DFT results

1. cubic TaGe (P213, #198), (201) face: r2SCAN work function 4.33 eV
2. monoclinic CaH2P2O7 (C2/c, #15): r2SCAN+rVV10 density 2.55 g/cm³, energy above competing phases -3 meV/atom, cohesive energy 5.19 eV/atom
3. tetragonal Zr3GeO8 (I-42m, #121): r2SCAN+rVV10 formation energy -3.34 eV per atom
4. Cu2CoSiO5 (C2/m): r2SCAN+U (remark: without scattering by spins) lattice thermal conductivity along a at 300 K by the Boltzmann equation in r2SCAN+U 4.76 W/(m K), lattice thermal conductivity along b at 300 K by the Boltzmann equation in r2SCAN+U 4.19 W/(m K), lattice thermal conductivity along c at 300 K by the Boltzmann equation in r2SCAN+U 6.98 W/(m K), lattice thermal conductivity in its best direction at 300 K by the Boltzmann equation in r2SCAN+U 7.28 W/(m K), mean lattice thermal conductivity with one isotope of each element at 300 K by the Boltzmann equation in r2SCAN+U 4.69 W/(m K)
5. monoclinic InZr2Te4 (C2/m, #12): r2SCAN shear modulus 16 GPa, Young's modulus 41 GPa
6. orthorhombic MgZr2O5 (Cmcm, #63): r2SCAN, of the electrons alone, at long wavelengths birefringence 0.075, refractive index 1.930
7. LaAu2Al3 (C2/m), (20-1) surface: r2SCAN surface energy 1.31 J/m²
8. monoclinic Tl4GeS4 (Cc, #9), (11-1) face: r2SCAN+rVV10 surface energy 0.22 J/m²
9. tetragonal TiVC (I-42d, #122): r2SCAN formation energy -0.63 eV per atom
10. monoclinic Ge2Te3 (C2, #5), temperature: 300: Boltzmann equation in r2SCAN+rVV10 mean lattice thermal conductivity at 300 K by the Boltzmann equation in r2SCAN 0.56 W/(m K), lattice thermal conductivity in its worst direction at 300 K by the Boltzmann equation in r2SCAN 0.41 W/(m K), ratio of the best direction's lattice thermal conductivity to the worst's at 300 K by the Boltzmann equation in r2SCAN 1.60, mean width of the phonons, as a share of their frequency, in r2SCAN with dispersion forces at 300 K 2.3 %, share of the lattice thermal conductivity that is tunnelling between modes in r2SCAN with dispersion forces at 300 K 10.25 %
11. tetragonal AuTl8 (I4/mmm, #139): r2SCAN volume 29.0 Å³ per atom
12. Zr4BN3 (R-3m), spin-orbit: if heavy: r2SCAN resistivity at 300 K of a square wire 8 nm wide in r2SCAN, with any correction for spin-orbit coupling 47.7 μΩ cm
13. BaLaGaO4 (P212121): r2SCAN net magnetic moment 0.00 μB per atom
14. monoclinic Sc2ZrTe4 (C2/m, #12): r2SCAN+rVV10 formation energy -1.31 eV per atom
15. hexagonal ScNb2B6 (P6/mmm, #191), (0001) face: r2SCAN work function 3.32 eV
16. rhombohedral In3AlO6 (R-3, #148): HSE06 lattice thermal conductivity in its best direction at 300 K by the Boltzmann equation in HSE06 12.81 W/(m K)
17. orthorhombic Y3AlO6 (Cmc21, #36): r2SCAN free path beyond which half of the heat is carried at 300 K by the Boltzmann equation in r2SCAN 41.1 nm, share of the heat-carrying phonons' scattering that is by four-phonon collisions at 300 K by the Boltzmann equation in r2SCAN 5.0 %
18. Ag2GaBS4 (I-4): r2SCAN shear modulus 22 GPa, Young's modulus 59 GPa
19. tetragonal Sr4Hg3Tl (I4/mmm, #139): G0W0@r2SCAN lifetime of electrons at 2 eV by G0W0 5.7 fs, inelastic mean free path of electrons at 2 eV by G0W0 2.9 nm, inelastic mean free path of electrons at 5 eV by G0W0 0.7 nm, lifetime of holes at 2 eV by G0W0 1.6 fs, inelastic mean free path of holes at 2 eV by G0W0 1.0 nm
20. Sr2Al3Ge (P-6m2): r2SCAN volume 26.9 Å³ per atom
21. Ba3Au2Sn3 (Cmcm): r2SCAN net magnetic moment 0.00 μB per atom
22. cubic Fe11Co5 (Pm-3m, #221): r2SCAN theoretical band gap 0.00 eV
23. Bi6MoO12 (R-3): the Bethe-Salpeter equation (on r2SCAN's bands) binding energy of the lowest singlet exciton by the Bethe-Salpeter equation 0.289 eV, best-polarised oscillator strength of the first bright exciton 0.5 per nm³, total oscillator strength of the first bright exciton 0.32 per nm³, separation of the lowest singlet from the first that isn't dark 0.000 meV, height of the first bright exciton above the lowest singlet 12 meV
24. monoclinic RuAsTe (P21/c, #14): HSE06 net magnetic moment 0.00 μB per atom